First-principles data

We ran HSE06 on a Cu interstitial defect in sapphire (aluminium oxide) and found that its metastable (+/0) defect level above the top of the valence band is 7.71 eV and its metastable (+/0) defect level below the bottom of the conduction band is 0.40 eV.
We ran HSE06 on In on Si's site next to Zn on Si's site in diamond cubic Si (space group Fd-3m) and found that its (0/-) defect level above the top of the valence band is 0.26 eV and its (0/-) defect level below the bottom of the conduction band is 0.88 eV.
We ran r2SCAN on the (001) surface of LaZnIn5 (space group P4/mmm) (ending in half a plane of Zn over 2 In) and found that its electron work function is 4.2 eV.
We ran r2SCAN on a disordered solid solution of HfN0.5C0.5 (space group Fm-3m, no. 225) and found that its cell volume per atom is 12 Å³/atom.
We ran r2SCAN on the (120) surface of Gd2WO6 (space group P212121) (ending in half a plane of O over half a plane of O and O) and found that its occupied surface-state energy referenced to the valence band top is 0.73 eV and its directionally averaged tensile surface stress is 1.4 N/m.
When S diffusing interstitially in beryllia (space group P6_3mc, no. 186) (wurtzite, q = -2) is calculated with HSE06, the migration barrier for 3D diffusion is 3.60 eV.
When the (010) surface of AgCd2GaS4 (space group Pmn21) (ending in S over Ag, from the bulk band edges) is calculated with r2SCAN, the ionization potential (IP) is 6.4 eV.
We ran HSE06 on I on Te's site in 2H-MoTe2 (space group P63/mmc) and found that its ZPL (h⁺ capture at q = 0) is 0.78 eV, its d_FC (hole capture, initial charge state 0) is 0.17 eV, its average phonon energy ⟨ħω⟩ for hole trapping at a defect of charge 0 is 22 meV, its lower bound on the Huang–Rhys factor S for hole capture in charge state 0 is 7.6, its classical activation energy for non-radiative capture of a hole by the defect with charge 0 is 0.55 eV and its peak photon energy emitted if hole capture by the 0 charge state is radiative is 0.61 eV.
We ran r2SCAN on the (001) surface of Ba(N3)Cl (space group P21/m) (ending in N over 2 N, from the bulk band edges) and found that its ionization potential (IP) is 6.3 eV.
When a H interstitial defect in wurtzite gallium(III) antimonide (space group P6_3mc, no. 186) (at the allowed chemical potentials that minimize its formation energy) is calculated with r2SCAN+rVV10 with HSE06 band edges, the formation energy (charge +1, Fermi level at VBM) is 1.87 eV and the formation energy (charge -1, Fermi level at VBM) is 2.12 eV.
When a disordered solid solution of Y3Ru0.75Rh0.25 (space group Pnma, no. 62) is calculated with r2SCAN, the alloy formation energy relative to the end members is 1.7 meV/atom, the symmetric Margules parameter W is 0.036 eV per shared site, the net magnetic spin moment μ_spin is 0.00 μB/atom, the density is 5.67 g/cm3 and the departure of the cell volume from Vegard's law (positive if larger) is 0.0 %.
We ran r2SCAN on the (001) surface of Y2IrPtIn4 (space group Amm2) (ending in Y over 2 In and Ir and, on the other side, ending in Y over 2 In and Pt) and found that its average surface energy of the two slab faces is 1.05 J m-2 and its mean surface stress (f_xx + f_yy)/2 (tension positive) is 0.5 N/m.
When the (1 0 0) surface of YSbF8 (space group P2_1/m, no. 11) (terminated by F over a half-occupied layer of F and Sb) is calculated with r2SCAN, the surface energy per unit area is 0.1 J m-2.
We ran r2SCAN with HSE06 band edges on a substitutional C impurity at the O site in silver metasilicate (space group P2_12_12_1, no. 19) (Wyckoff 4a, (x, y, z) = (0.2, 0.65, 0.71), μ_i fixed by the compound's decomposition products) and found that its defect formation energy at mid-gap is 9.46 eV.
We ran HSE06 on a substitutional Mg impurity at the Al site in beta-GaAlO3 (remark: further charges may be stable) and found that its spectral width of the emission at T = 300 K (e⁻ capture, initial q = 0) is 0.75 eV.
We ran r2SCAN on the (1 0 0) surface of Fe5CoGe6 (space group P2/m, no. 10) (terminated by a half-occupied layer of Fe over FeGe3) and found that its Δz of surface Fe (positive away from the slab center) is -0.22 Å.
When the (0 2 1) surface of YMg11Pd (space group C2/m, no. 12) (terminated by YMg4 over Mg and, on the other side, terminated by Mg over Mg and Mg3Pd) is calculated with r2SCAN, the average surface energy of the two slab faces is 0.85 J m-2 and the mean surface stress (f_xx + f_yy)/2 (tension positive) is 0.7 N/m.
When the (1 0 0) surface of LiZnPO4·H2O (space group Pna2_1, no. 33) (terminated by H (out of H2O) over OH (out of H2O), O, Zn and PO, from the bulk band edges) is calculated with HSE06, the ionization potential (IP) is 8.2 eV.
When the (10-11) surface of MgIn2N2 (space group R-3m) (ending in In over N, from the bulk band edges) is calculated with r2SCAN, the ionization potential (IP) is 4.4 eV.
When the (0 0 1) surface of TaFeP (space group Pnma, no. 62) (terminated by Fe over P) is calculated with r2SCAN, the Δz of surface Fe (positive away from the slab center) is -0.23 Å.
When an O monovacancy in Mg5(BO3)3F (space group Pnma, no. 62) (Wyckoff position 8d at (0.01, 0.14, 0.81)) is calculated with DD-RSH-CAM (remark: further charges may be stable), the (2+/0) defect level above the top of the valence band is 5.80 eV, the (2+/0) defect level below the bottom of the conduction band is 4.05 eV, the (0/-) defect level above the top of the valence band is 8.84 eV, the (0/-) defect level below the bottom of the conduction band is 1.01 eV, the (-/2-) defect level above the top of the valence band is 9.39 eV and the (-/2-) defect level below the bottom of the conduction band is 0.46 eV.
We ran DD-RSH-CAM on a Pt interstitial defect in rock-salt magnesia (remark: further charges may be stable) and found that its spectral width of the emission at T = 300 K (e⁻ capture, initial q = +1) is 0.84 eV.
When the (0 1 0) surface of ordered In0.5Ga0.5Br2 (space group P2/c, no. 13) (terminated by In over 2 Br and 4 Br, from the bulk band edges) is calculated with HSE06, the EA is 2.6 eV.
We ran r2SCAN on the (1 0 0) surface of Er2Fe2Si2C (space group C2/m, no. 12) (terminated by a half-occupied layer of Er over Si) and found that its electron work function is 3.6 eV.